Computed values

Within rev-vdW-DF2//r²SCAN+rVV10, the etch step (*Si)2SnCl2 + Cl2(g) → (*Si)SnCl3 + *SiCl (Cl2 breaking the Sn-Si back bond; once the site has reacted with 1 Cl2; Sn in place of the reacting Si atom) on Cl-terminated Si(100)-(2×1) (one Cl per dimer atom) (1.18 nm² slab model) (remark: not checked against measurements; includes the strain of a crowded layer) is found to have an adsorption energy before reaction (negative if bound) of -0.25 eV.

Within rev-vdW-DF2, an adlayer of MeCp on Si-terminated HfSi(210) (axes b < c < a) (lateral cell area: 2.14 nm²) (remark: not checked against measurements; the surface itself rearranges) is found to have a mean formation energy per adsorbate (3.7 per nm², against CH4(g) and H2(g)) of 5.55 eV.

Within transition-state theory on rev-vdW-DF2//r²SCAN+rVV10, the ligand transfer F* + AlH(CH3)2 → H* + AlF(CH3)2, which hands H to a top Si atom (originally bonded to 3 O and 1 F) on SiO2(101) (α-cristobalite) with 4.9 F nm⁻² (A = 1.63 nm² per surface cell) (remark: r2SCAN+rVV10 missed its lab check on barriers; a higher saddle may lie on the way) is found to have a log10 of the rate of crossing the barrier in s⁻¹ (from the gas at 1 Torr, per free site, 150 °C) of 2.9, a log10 of the rate of crossing the barrier in s⁻¹ (from the gas at 1 Torr, per free site, 250 °C) of 2.5, a log10 of the rate of crossing the barrier in s⁻¹ (from the gas at 1 Torr, per free site, 350 °C) of 2.3, a log10 of the rate constant of crossing the barrier in s⁻¹ (from the adsorbed state, 150 °C) of 10.1, a log10 of the rate constant of crossing the barrier in s⁻¹ (from the adsorbed state, 250 °C) of 10.5 and a log10 of the rate constant of crossing the barrier in s⁻¹ (from the adsorbed state, 350 °C) of 10.8.

An O atom (of a hydroxyl; neighbours Zn at 1.96 Å (which has 4 O), Zn at 2.00 Å (5 O), In at 2.29 Å (6 O); H at 1.020 Å; 1.02 Å from the defect) at interstitial H (charge +1; as a hydroxyl; nearest metals Zn at 2.4 Å, Zn at 2.4 Å, Zn at 2.5 Å, In at 2.7 Å and Zn at 2.8 Å) in amorphous In-Ga-Zn oxide (In:Ga:Zn = 1:1:2) (1 eV broadening, energy scale calibrated to ZnO's measured peak) was studied in r²SCAN with half a core hole (remark: not checked against measurements; a learned potential made the glass; includes a lasting rearrangement of the glass), where its peak cross-section of the O K-edge absorption (1st of 2 peaks) equals 0.67 Mb and its peak cross-section of the O K-edge absorption (2nd of 2 peaks) equals 1.38 Mb.

Cadmium diffusing by the vacancy mechanism in cubic HfC (hafnium carbide) (Fm-3m) (at a C lattice site with a paired C vacancy, rich limits bounded by the pure elements or by spontaneously forming vacancies, no competing compounds included) was studied in PBEsol on r²SCAN geometries (remark: the same calculation in r2SCAN missed its lab check; diffusion in real samples may be far faster), where its activation energy of diffusion with equilibrium vacancies (Hf-rich) equals 3.55 eV and its activation energy of diffusion with equilibrium vacancies (C-rich) equals 4.77 eV.

Cl on O's site next to Zn on Ga's site in beta-Ga2O3 (C2/m) (charge 0, on the O site with 3 Ga at 1.84 to 1.94 Å and the Ga site with 4 O at 1.84 to 1.87 Å, atom: Cl with 2 Ga at 2.34 to 2.35 Å, 1 Zn at 2.35 Å and 5 O at 2.87 to 2.90 Å, part of the defect) was studied in PBEsol ΔSCF on r²SCAN geometries (remark: such values missed their lab check, which had only other elements), where its core-level Cl 2p binding-energy shift (relative to Cl on O's site at charge +1) equals -0.71 eV.

Within r2SCAN meta-GGA, an O atom (bonded to 1 In, 2 Ga and 1 Zn; 3.95 Å from the defect) at interstitial H (charge +1; as a hydroxyl; nearest metals Zn at 2.4 Å, Ga at 2.7 Å, Zn at 2.8 Å, Ga at 2.8 Å and Zn at 2.9 Å) in a-InGaZnO4 (low density, 5.53 g/cc) (remark: not checked against measurements; a learned potential made the glass; without the cell's charged background, about 0.2 eV higher per unit of positive charge; with the core hole its sign may differ) is found to have an initial-state O 1s binding-energy shift (relative to its element's mean in the defect-free film) of 0.70 eV and an initial-state O 1s binding-energy shift (relative to the same atom without the defect) of 0.04 eV.

acetic acid adsorbed on hydroxylated monoclinic ZrO2(-111), with 2.3 terminal OH, 2.3 bridging OH and 2.3 H2O per nm² (0.75 intact molecules per nm²) was studied in r²SCAN+rVV10 (remark: at best metastable, as a reacted form is lower in r2SCAN+rVV10), where its shortest bond from adsorbate O to surface Zr equals 2.30 Å, its shortest hydrogen bond (O-H···O, from the adsorbate's H to the acceptor) equals 1.41 Å, its largest change in O-H bond length on adsorption equals 0.097 Å, its largest change in C-O bond length on adsorption equals -0.069 Å and its largest change in C-H bond length on adsorption equals -0.004 Å.

the aqueous oxidation of the Si-Si bond of SiH(SiH3)F-SiH3 (a cluster model of silicon) by H2O2 with HF (3 further explicit waters, etchant at 1 mol/L, its parts already together, multistep oxidation) was studied in r²SCAN-D4/SMD//B3LYP-D4 (remark: this method missed its lab check), where its Gibbs energy barrier at 25 °C (largest rise from the reactants or any minimum reached first) equals 46.2 kJ/mol and its log10 of the Eyring rate per bond in s⁻¹ (25 °C, 1 mol/L of preassociated etchant) equals 4.7.

Nitrogen incorporated on the oxygen sublattice complexed with silicon incorporated on the lanthanum sublattice in hexagonal lanthanum oxide (charge -1, spin 1/2, on the O site with 4 La at a mean 2.39 Å, about C1 symmetry, nucleus: La with 7 O at 2.32 to 2.79 Å, 3.86 Å from the atom with the most spin) was studied in HSE06 hybrid DFT (remark: this charge is never the stable one; the cell is far too small for this state; the isotropic part lacks core polarization), where its principal ¹³⁹La hyperfine value (smallest in size) equals 21.6 MHz, its principal ¹³⁹La hyperfine value (middle in size) equals 22.5 MHz and its principal ¹³⁹La hyperfine value (largest in size) equals 22.9 MHz.

Substitutional gallium complexed with oxygen at an interstitial site in germanium-I (at the measured lattice, charge -1, C1 but nearly Cs symmetry, local vibrational mode: the highest of 2, an asymmetric Ge-O-Ge stretch) was studied in r2SCAN meta-GGA, where its harmonic wavenumber equals 827 cm-1, its harmonic wavenumber (64-site cell, one k-point) equals 822 cm-1 and its harmonic wavenumber (¹⁸O in place of ¹⁶O at the defect's O) equals 784 cm-1.

the gas-phase dissociation La(NMe2)2(OH) → La(NMe2)(OH) + NMe2 was studied in CCSD(T)//ωB97X-D3(BJ) (remark: not checked against measurements), where its bond dissociation energy at 0 K equals 3.38 eV.